Calculated properties

Crystal, Space group, Case, Functional, Remark, Result
W, "Pm-3n, #223", "A15-type structure, tensile axis [110], uniaxial stress state", r²SCAN, -, dilatation at 15% applied strain in tension 5.7 %
PtAl₂, "Fm-3m, #225", "fluorite structure, [100] tension at a constant hydrostatic pressure of 4 GPa, other stress components relaxed, stress and strain relative to the hydrostatic state", r²SCAN, past the first instability in r2SCAN, dilatation at 10% applied strain in tension 1.7 %; dilatation at 12.5% applied strain in tension 2.0 %; dilatation at 15% applied strain in tension 2.4 %; dilatation at 17.5% applied strain in tension 2.8 %; dilatation at 20% applied strain in tension 3.2 %; dilatation at 22.5% applied strain in tension 3.8 %
Pd, "Fm-3m, #225", [111] tensile deformation with full transverse and shear relaxation, r²SCAN, "a lower, probably false magnetic state was set aside; past the first instability in r2SCAN", dilatation at 10% applied strain in tension 4.6 %; dilatation at 12.5% applied strain in tension 6.3 %; dilatation at 15% applied strain in tension 7.9 %; dilatation at 17.5% applied strain in tension 9.7 %; dilatation at 18.8% applied strain in tension 10.6 %; dilatation at 20% applied strain in tension 11.5 %